We ran RPBE ΔSCF on r2SCAN+rVV10 geometries on a C atom (in C11H10Co2O5; bonded to 2 C and 2 Co) of the adsorbed product of the step CCTBA → CO* + C11H10Co2O5* (CCTBA dissociates at its Co-C bond) on Co(0001) (clean surface) (adsorbed at a surface density of 1.19 × 10¹⁴ per cm²) (remark: its lab check passed, but had no case like this; the product may have lower forms) and found that its C 1s binding energy (referenced to the Fermi level, calibrated to one measured line) is 283.65 eV.
When a Co substitutional in diamond-cubic Ge in No. 227 (charge-neutral paramagnetic centers with 1 unpaired electron, N_def = 1×10^20 cm^-3) is calculated with HSE06 (partly with r2SCAN force constants) + T-matrix and Boltzmann transport (remark: the same calculation in r2SCAN missed its lab check; leaves out scattering by the defect's spin or reorientation; from a small supercell, whose images affect the defect strongly), the lattice contribution to the thermal conductivity at 200 K is 45.4 W/m·K, the lattice contribution to the thermal conductivity at 400 K is 27.4 W/m·K and the lattice contribution to the thermal conductivity at 600 K is 19.9 W/m·K.
We ran PW6B95-D3(BJ)//ωB97X-D3(BJ) on the pre-reaction complex of the gas-phase oxidative addition Ni(CO)3 + H2S → NiH(SH)(CO)3 (spin multiplicity 1) (remark: not checked against measurements) and found that its enthalpy minus the summed enthalpies of the isolated reactants, all at 298 K is -37.2 kJ mol⁻¹.
We ran r²SCAN on InAs (space group F-43m) doped with 5.6×10²⁰ cm⁻³ Ca occupying 3.12% of the In sublattice (neutral dopants in a periodic supercell, undoped r2SCAN+rVV10 lattice parameters) (remark: not checked against measurements) and found that its Δ(EV − EF) due to SOC for the undoped host with rigid bands at the same hole concentration p is 0.095 eV.
When a C atom (bonded to 3 H and N; C-N 1.46 Å; one of 3 alike) of intact adsorbed Al(NMe2)3 on Ir(111)-(2×2)-O (θ = 1/4, fcc sites) (adsorbed at a surface density of 0.98 × 10¹⁴ per cm²) is calculated with RPBE ΔSCF on r2SCAN+rVV10 geometries (remark: its lab check passed, but had no case like this), the C 1s binding energy (referenced to the Fermi level, calibrated to one measured line) is 285.39 eV.
When the reaction O-H* + Ge(OMe)4 → O-Ge(OMe)3* + MeOH (first ligand exchange) on α-cristobalite SiO2(101) with a single-silanol surface concentration of 4.9 × 10¹⁴ cm⁻² (slab area 1.63 nm² per cell) is calculated with RPBE//r2SCAN+rVV10 (remark: r2SCAN+rVV10 missed its lab check on barriers), the E(TS) − E(adsorbed reactants) is 0.95 eV, the TS energy relative to isolated reactants is 0.87 eV and the reverse activation barrier Ea,r with respect to the adsorbed products is 1.05 eV.
When an O atom (neighbours Ga at 1.84 Å (which has 4 O), In at 2.10 Å (6 O), In at 2.17 Å (5 O)) in amorphous InGaO_x (In/Ga = 1/5) (quenched sample no. 5, free of defects, convolved with a 1 eV broadening function, energies calibrated on the observed peak of ZnO) is calculated with LAK with a full core hole on r2SCAN geometries (remark: not checked against measurements; a learned potential made the glass), the cross section at the 1st of 4 maxima in the O K-edge NEXAFS spectrum is 0.83 Mb, the cross section at the 2nd of 4 maxima in the O K-edge NEXAFS is 0.87 Mb, the maximum cross-section of the 3rd of 4 peaks in the O K-edge absorption spectrum is 0.91 Mb and the O K-edge NEXAFS peak height (absolute cross section, 4th of 4 peaks) is 0.41 Mb.
We ran HSE06 ΔSCF on a Ga atom (bonded to 4 N at 1.91 to 1.95 Å; 3.8 Å from the defect's centre; 1.0 Å into the GaN from the interface at the Ga face (0001) of GaN) at interstitial H (charge -1; 2.3 Å into the Al0.25Ga0.75N from the interface at the Ga face (0001) of GaN) in a stack of epitaxial Al0.25Ga0.75N constrained to the in-plane lattice of its GaN(0001) substrate (remark: atoms' shifts narrowly missed their lab check; one small model of the interface; the alloy is an ordered stand-in) and found that its Ga 2p CLS vs. the mean BE in the defect-free GaN interior is -0.42 eV.
We ran optB86b-vdW on r2SCAN geometries on Ag on Si's site in Pd2Si in P-62m (the lowest of the inequivalent sites) (remark: not checked against measurements) and found that its solution energy of Ag relative to bulk Ag and bulk Si is 1.96 eV.
We ran r²SCAN on an In atom (with a share of the trapped electrons; neighbours O at 2.13, 2.13, 2.15 and 2.53 Å; nearest metal In at 2.84 Å; 2.26 Å from the defect) at an O vacancy holding one H (charge -1; as H on metal; the missing O was bonded to 4 In; nearest metals In at 2.0 Å, In at 2.2 Å, In at 2.3 Å, In at 2.6 Å and Zn at 3.5 Å) in amorphous In-Zn oxide (In:Zn = 2:1) (remark: not checked against measurements; a learned potential made the glass; it may ionize in a larger cell; metals trap two of the electrons, and in HSE06 such forms are almost never as stable as charge +1; without the cell's charged background, about 0.2 eV higher per unit of positive charge; with the core hole its sign may differ) and found that its initial-state indium 1s core-electron binding energy minus its mean value in the film without defects is 0.27 eV and its In 1s BE shift (initial state only, same atom, defective minus pristine) is 0.16 eV.
When the reaction PHC(CH3)3* → PH2* + CH2C(CH3)2(g) (β-hydride elimination; the group's β H atom goes to the P atom that bore the alkyl) at the two atoms of one dimer (Si-PHC(CH3)3 and Si-H) on otherwise H-covered Si(001) with a (2×1) reconstruction (periodic surface cell, 2.36 nm²) is calculated with rev-vdW-DF2//r2SCAN+rVV10 (remark: not checked against measurements), the net reaction energy to the desorbed, separated products is 1.09 eV, the ΔEr to the adsorbed product state, prior to desorption is 0.80 eV and the energy of desorption of the gaseous product is 0.29 eV.
When a Si dangling bond (backed by three Si, a centre of the Pb family) near the interface of Si(001)/SiO2 interface, model 3 (0.9 Å into the Si from interface 1, total charge 0, reaction: Si-H + H′2 → Si-H′ + HH′) is calculated with r²SCAN (remark: one path at one site in one model; only H's modes are counted; the same calculation in HSE06 missed its lab check), the zero-point energy of the transition state minus that of the reactant state, with hydrogen is -0.041 eV, the zero-point correction to the forward migration or reaction barrier for ²H is -0.029 eV, the change in reverse barrier height due to zero-point energy, H case is -0.052 eV, the ΔE_ZPE,rev (D) is -0.037 eV, the ZPE correction to the reaction energy (H) is 0.012 eV and the ZPE correction to ΔE_rxn with D in place of H is 0.008 eV.
When interstitial O at the core of the basal 90° Shockley partial dislocation with Si core atoms in C1 Si1 in No. 186 (4H polytype, Burgers vector 1/3⟨1-100⟩, line along ⟨11-20⟩, glide plane (0001), core structure: glide set, with the single-period reconstruction, one defect per 12.3 Å of line) is calculated with r²SCAN, the nearest-neighbor distance of O at the dislocation core, charge state 0 is 1.59 angstrom, the q_Löwdin(O) at the dislocation core, defect charge q = 0 is -0.82 e, the separation between the most favourable binding site and the centre of the dislocation core in charge state 0 is 0.2 angstrom and the ΔV/V (Voronoi) of its most favorable site in the clean core (q = 0) is 5.0 %.
We ran HSE on an N vacancy in the interfacial region of pseudomorphic Al0.5Ga0.5N on GaN(0001) (4.2 Å into GaN from interface 1, Ga-polarity (0001) face of GaN touching Al0.5Ga0.5N, 4 bonds to Ga) (remark: one site in one model) and found that its net spin moment, q = +3 is 0.00 μ_B and its shortest Ga-Ga distance across the vacancy in charge state +3 is 3.88 angstrom.
We ran HSE on Te substituting for O in bixbyite In2O3 (charge +1, spin 1/2, about C1 symmetry, nucleus: O with 4 In at 2.14 to 2.28 Å, 3.36 Å from the atom with the most spin) (remark: this charge is never the stable one) and found that its a_iso(¹⁷O) is -46.3 MHz, its electron–nuclear dipolar coupling constant T for ¹⁷O (A∥ = A_iso + 2T) is -8.73 MHz, its ¹⁷O NQCC is -2.15 MHz, its quadrupole asymmetry parameter is 0.54, its site spin magnetisation (Voronoi-cell integration) is 0.060 electrons and its atomic s spin population ρs (PAW sphere) is 0.006 electrons.
We ran transition-state theory on PBEsol on an isolated Ta adatom on Al(111) under 3% biaxial tensile strain (remark: not checked against measurements; the prefactor is assumed, and may be tenfold off) and found that its single-path hopping rate in the most favourable direction at 25 °C is 100000 s⁻¹, its single-path hopping rate in the most favourable direction at 100 °C is 4.8e+06 s⁻¹, its single-path hopping rate in the most favourable direction at 250 °C is 4e+08 s⁻¹ and its single-path hopping rate in the most favourable direction at 400 °C is 5e+09 s⁻¹.